Calculated properties

When CsNa3Au [R-3m] is calculated with r2SCAN+rVV10, the ΔHf is -0.08 eV atom⁻¹. When monoclinic Cu₂SSe₃SiZn [Cm, monoclinic] is calculated with HSE06 hybrid DFT, the computed electronic band gap is 1.78 eV. We ran r2SCAN0 on tetragonal Ca₁₁CdO₁₆Sr₄ [I4/mmm, tetragonal] and found that its computed electronic band gap is 5.98 eV. We ran the study of a defect (r2SCAN, against HSE06's band edges) on the point defect Beᵢ in orthorhombic N₄Zr₃ and found that its ΔHf of the defect at EF = E_VBM + Eg/2 in its most favorable growth limit is 0.70 eV and its formation energy of the interstitial with the Fermi level at midgap, referenced to the pure element is -0.81 eV. We ran RPBE on the (0001) face of rhombohedral CdCs₂Pd₂ [R3̄m, rhombohedral] and found that its adsorption energy of atomic hydrogen at the GGA-RPBE level is 0.13 eV, its adsorption energy of atomic sulfur at the GGA-RPBE level is -1.103 eV and its hydrogen adsorption energy minus sulfur adsorption energy calculated with the RPBE functional is 1.23 eV. We ran r2SCAN meta-GGA on TlIn3Se4 [I422] and found that its incompressibility is 28 GPa. We ran r2SCAN+rVV10, harmonic on rhombohedral Sn₃Te₄ [R3̄m, rhombohedral] and found that its r2SCAN-calculated lowest optical vibrational frequency at Γ (minus sign for imaginary modes) is 26 cm^-1, its r2SCAN wavenumber of the highest optical mode at Γ excluding the non-analytical term is 167 cm^-1, its lowest wavenumber of the cell-doubling phonons calculated with r2SCAN (negative if imaginary) is 11 cm^-1, its max. imag. phonon freq. (r2SCAN, listed as negative, 0 if none) is 0 cm^-1, its maximum phonon frequency (r2SCAN) is 167 cm^-1 and its average phonon frequency (r2SCAN) is 90 cm^-1. When orthorhombic CaO₃Ti is calculated with r2SCAN+rVV10, the modulus of rigidity is 114 GPa and the modulus of elasticity is 287 GPa. Measurements on it find a shear modulus of 104 GPa (perovskite). When hexagonal NaPd₆Si₄ [P6̄m2, hexagonal] is calculated with r2SCAN meta-GGA, the ΔHf is -0.60 eV atom⁻¹. We ran r2SCAN meta-GGA on the (101̄1) face of rhombohedral Fe₉Sc₂Th [R3̄m, rhombohedral] and found that its WF is 3.23 eV. We ran r2SCANh on La8InAl7O24 [Pm-3m] and found that its total magnetic moment per atom is 0.00 μB/atom. We ran r2SCAN meta-GGA on orthorhombic AsPSiZn [I2₁2₁2₁, orthorhombic] and found that its cell volume per atom is 20.1 Å^3/atom. We ran r2SCAN meta-GGA on the (211) surface of BaSi2 [P4332] and found that its γ_surf is 0.76 J/m2. We ran r2SCAN+rVV10 on Pd4Cu3Sb [P4/mmm] and found that its crystal density is 10.80 g/cc, its ΔE vs. competing phases is 29 meV per atom, its atomisation energy per atom is 4.36 eV atom⁻¹ and its N(EF) is 0.34 per eV per atom. When orthorhombic CuSn₆Sr₂ [Amm2, orthorhombic] is calculated with r2SCAN+rVV10, the incompressibility is 47 GPa. When monoclinic MgO₉V₃ [C2/c, monoclinic] is calculated with r2SCAN meta-GGA, the relative volume change on filling with lithium is 0.0 %, the mean lithium intercalation potential is 5.26 V, the mean binding energy of lithium atoms in the host's interstices is 5.26 eV, the number of Li atoms inserted per formula unit is 0.5 and the E_hull of the Li-filled phase (that phase excluded from the hull) is 79 meV per atom.